Computed values

Within HSE06-D3(BJ)//r2SCAN+rVV10, the reaction I* + H* → HI(g) (recombinative desorption) at two bonded surface atoms (Ge-I and Sn-H) on otherwise H-covered Ge(110) (1.36 nm² cell) (remark: not checked against measurements) is found to have an E<sub>rxn</sub> to fully separated products of 2.08 eV, a reaction energy with products still adsorbed of 1.55 eV and an E<sub>des</sub> of the gaseous product of 0.53 eV.

Within rev-vdW-DF2//r2SCAN+rVV10, the reaction O-H* + O-Mg(OH)* → (O)2Mg* + H2O (condensation; following O-H* + MgCp2 → O-Mg(C5H5)* + CpH and then O-Mg(C5H5)* + H2O → O-Mg(OH)* + CpH; the grafted Mg is bonded to one O and two OH of the surface) on a-SiO<sub>2</sub> slab with a surface OH concentration of 4.1 per nm² (simulation box cross-sectional area: 1.45 nm2) (remark: not checked against measurements; one patch of a glass that a learned potential made; the starting surface has a lower form) is found to have an energy of the separated products relative to the initial state of 0.90 eV, a reaction energy with the products still adsorbed of -0.10 eV and a desorption energy E<sub>des</sub> of the gaseous product of 1.00 eV.

Within rev-vdW-DF2, SiICH3* → SiCH3* + I* on Si-terminated HfSi(210) (b < c < a) (remark: not checked against measurements) is found to have an energy change of the surface reaction, each species adsorbed on its own of 0.18 eV.

The etch step (*N)2SiF2 + HF(g) + HF(g) → (*N)SiF3 + *NH + HF(g) (HF breaking the Si-N back bond, with a second HF as the proton's relay; once the site has reacted with 1 HF) on NH<sub>2</sub>/NH-terminated a-Si<sub>3</sub>N<sub>4</sub> (4.3 NH<sub>2</sub> nm⁻², 4.3 NH nm⁻²) (Si site with initial bond lengths Si-F 1.59, 1.60 Å and Si-N 1.71, 1.73 Å, breaking the 1.71 Å bond, 1.16 nm² cell) was studied in HSE06-D3(BJ)//r2SCAN+rVV10 (remark: not checked against measurements; its edge-sharing tetrahedra may be unusually reactive; one patch of a glass that a learned potential made; one site of one small amorphous model; the surface is metastable, as it has a lower form), where its ΣE(isolated products) − ΣE(isolated reactants) equals -0.96 eV and its relative energy of the adsorbed product state (separated reactants = 0) equals -1.38 eV.

the Si<sub>2</sub>H<sub>6</sub> + F → SiH<sub>3</sub>SiH<sub>2</sub> + HF reaction with all species adsorbed on Si/Ti-terminated Ti<sub>5</sub>Si<sub>3</sub>(0001) was studied in RPBE//rev-vdW-DF2 (remark: not checked against measurements; the program warned about an electronic state), where its energy change of the surface reaction, each species adsorbed on its own equals 1.91 eV.

Within RPBE//rev-vdW-DF2, adsorbed CH<sub>3</sub>NH<sub>2</sub> splitting into adsorbed CH<sub>3</sub> and NH<sub>2</sub> on the η2-CuAl(001) slab (Al/Cu-terminated, axes b < c < a) (remark: not checked against measurements) is found to have an energy change of the surface reaction, each species adsorbed on its own of -0.95 eV.

Within r2SCAN+rVV10, the reaction Zn-O + HBr → Zn-Br + H-O of one molecule with one Zn-O bond in vitreous InGaZnO<sub>4</sub> (avg. over 3 typical bond sites) (remark: this method missed its lab check on reaction energies; a learned potential made the glass; the search is unsure in glasses with a metal; at some sites the attacked bond doesn't fully break; at some sites it includes a lasting rearrangement of the glass) is found to have a reaction energy ΔE referenced to the isolated molecule and the bare glass, negative if favorable of 1.00 eV.

The ligand transfer F* + Hacac → acac* + HF, which hands acac to a top Li atom (originally bonded to 5 F) on (100)-oriented LiF surface (periodic surface cell, 1.18 nm² in area) was studied in r2SCAN+rVV10 (remark: not checked against measurements; other bonds change too), where its reaction energy with products still adsorbed, relative to the separated reactants equals 1.22 eV.

Within optB88-vdW//rev-vdW-DF2, the reaction HfCp2(NH)* → HfCp2* + NH* on Hf/N-terminated HfN(100) (remark: this method puts whole depositions too far uphill; an adsorbate's ring lies on the surface, and has nearly left its metal) is found to have an energy change of the surface reaction, each species adsorbed on its own of 1.56 eV.

the reaction NiCp(NO)* → Ni(Cp)* + NO* on Al-terminated Ni2Al3(10-11) was studied in optB88-vdW//rev-vdW-DF2 (remark: this method puts whole depositions too far uphill), where its energy change of the surface reaction, each species adsorbed on its own equals -2.36 eV.

Within RPBE//rev-vdW-DF2, the reaction SiH3Cl* → SiH3* + Cl* on Si-terminated tetragonal WSi2(112) precovered with 4.8 CH3 per nm² (1.24 nm² cell) (remark: not checked against measurements) is found to have an energy change of the surface reaction, each species adsorbed on its own of 1.16 eV.

the step Si<sub>2</sub>H<sub>6</sub>* + Cl* → SiH<sub>3</sub>SiH<sub>2</sub>* + HCl* on Si-terminated NbSi<sub>2</sub>(10-12) at a pre-existing Cl coverage of 9.1 per nm² (slab area 1.53 × 10⁻¹⁴ cm² per cell) was studied in RPBE//rev-vdW-DF2 (remark: not checked against measurements; the surface itself rearranges; the layer rearranges into a lower form than its reference; an adsorbed state may be short-lived; it may split as it lands; the layer rearranges into a higher form than its reference, and a lower one may exist; the layer has a lower arrangement that the search missed; the search may have missed a lower arrangement of the layer; may include a further rebuilding of the surface), where its energy change of the surface reaction, each species adsorbed on its own equals 1.55 eV.

the splitting of adsorbed CH into adsorbed carbon and hydrogen atoms on the iridium (111) surface already carrying 9.7 oxygen atoms per square nanometer (slab area 1.03 × 10⁻¹⁴ cm² per cell) was studied in rev-vdW-DF2 (remark: not checked against measurements; the layer rearranges into a higher form than its reference, and a lower one may exist; the search may have missed a lower arrangement of the layer), where its energy change of the surface reaction, each species adsorbed on its own equals 1.53 eV.

Within RPBE//rev-vdW-DF2, the reaction cyclo[C(CF3)CHC(CF3)OSiO]* → SiOC(CF3)(CHC(CF3)(O))* on Cu(111) (remark: not checked against measurements) is found to have an energy change of the surface reaction, each species adsorbed on its own of 1.82 eV.

CH<sub>3</sub>C(O)O(a) → CH<sub>2</sub>C(O)O(a) + H(a) on the Pt(111) facet was studied in RPBE//rev-vdW-DF2 (remark: not checked against measurements), where its energy change of the surface reaction, each species adsorbed on its own equals 1.05 eV.

Within r2SCAN+rVV10//rev-vdW-DF2, the reaction Si(CH3)3(OCH(CH2N(CH3)2)(CH3))* → dmap* + Si(CH3)3* on Ni(111) (dmap: 1-dimethylamino-2-propoxide) (remark: not checked against measurements) is found to have an energy change of the surface reaction, each species adsorbed on its own of -0.39 eV.

Within RPBE//rev-vdW-DF2, the reaction Al(CH3CH(CH2)CH3)2(iPr-amd)* → Al(CH3CH(CH2)CH3)2* + iPr-amd* on Al-terminated NiAl(100) (iPr-amd: N,N'-diisopropylacetamidinate) (remark: this method puts whole depositions too far uphill) is found to have an energy change of the surface reaction, each species adsorbed on its own of -1.93 eV.

N<sub>2</sub>O* → NO* + N* on acac-precovered Mo(110) (2.3 acac/nm²) (1.75 nm² cell, acac: acetylacetonate) was studied in optB88-vdW//rev-vdW-DF2 (remark: not checked against measurements; the layer rearranges into a higher form than its reference, and a lower one may exist; an adsorbed state may be short-lived; it may split as it lands; the layer has a lower arrangement that the search missed), where its energy change of the surface reaction, each species adsorbed on its own equals -1.77 eV.

Within rev-vdW-DF2, the reaction SiHCl3* → SiHCl2* + Cl* on Si-terminated tetragonal MoSi2(112) precovered with 3.6 (Cp) per nm² (slab area 1.65 × 10⁻¹⁴ cm² per cell) (remark: not checked against measurements; the layer rearranges into a higher form than its reference, and a lower one may exist; the search may have missed a lower arrangement of the layer) is found to have an energy change of the surface reaction, each species adsorbed on its own of 0.07 eV.

Al–N(CH<sub>3</sub>)<sub>2</sub> bond scission in Al(N(CH<sub>3</sub>)<sub>2</sub>)2F* yielding Al(N(CH<sub>3</sub>)<sub>2</sub>)F* and N(CH<sub>3</sub>)<sub>2</sub>* on the Al/Ru-terminated RuAl(110) slab was studied in rev-vdW-DF2 (remark: this method puts whole depositions too far uphill), where its energy change of the surface reaction, each species adsorbed on its own equals 0.36 eV.

The etch step Cl(g) → Cl (on its neighbour Si), with the surface's Si-Si parted (the first reaction of Cl• near the Si-Si back bond of (*Si)2(*SiH)SiCl) on Si(100)(2×1)-H, one H atop each dimer atom (periodic surface cell, 1.18 nm² in area) was studied in HSE06-D3(BJ)//r2SCAN+rVV10 (remark: not checked against measurements; the path was followed in a higher electronic state; without the halogen atom's spin-orbit coupling), where its energy of reaction, separated reactants to product equals -1.74 eV.

The reaction O-H* + O-Al(iBu)2* → (O)2Al(iBu)* + isobutane (later ligand exchange; following O-H* + Al(iBu)3 → O-Al(iBu)2* + isobutane; the grafted Al is bonded to one O and one OH of the surface) on hydroxylated α-Al<sub>2</sub>O<sub>3</sub>(0001) surface bearing 15.3 bridging OH per nm² (simulation box cross-sectional area: 1.37 nm2) was studied in HSE06-D3(BJ)//r2SCAN+rVV10 (remark: not checked against measurements), where its energy of the separated products relative to the initial state equals 0.41 eV, its ΔE<sub>rxn</sub>,sep at the best site found equals -1.44 eV, its reaction energy with the products still adsorbed equals -0.05 eV and its desorption energy E<sub>des</sub> of the gaseous product equals 0.46 eV.

Al–F bond cleavage in surface-bound Al(N(CH<sub>3</sub>)<sub>2</sub>)3F, giving adsorbed Al(N(CH<sub>3</sub>)<sub>2</sub>)3 and adsorbed F, on Al-terminated D023 ZrAl<sub>3</sub>(110) was studied in optB88-vdW//rev-vdW-DF2 (remark: this method puts whole depositions too far uphill), where its energy change of the surface reaction, each species adsorbed on its own equals -0.13 eV.

Within RPBE//rev-vdW-DF2, SiH<sub>3</sub>CH<sub>3</sub>* → SiH<sub>2</sub>CH<sub>3</sub>* + H* on Ni/Si-terminated NiSi(111) with 8.6 preadsorbed CO per nm² (slab area 1.16 × 10⁻¹⁴ cm² per cell) (remark: not checked against measurements; the surface itself rearranges; the layer rearranges into a higher form than its reference, and a lower one may exist) is found to have an energy change of the surface reaction, each species adsorbed on its own of -0.02 eV.